First-principles data

compound & space group & system & method & unit-cell parameter a [Å] & cell length c [Å] & density ρ [g/cm3] & mean nearest-neighbour distance [Å] \\
\hline
AuCo₄In₃ & P-6m2 & at 5 GPa & GGA-PBEsol & 2.842 & 17.76 & 10.39 & 2.543 \\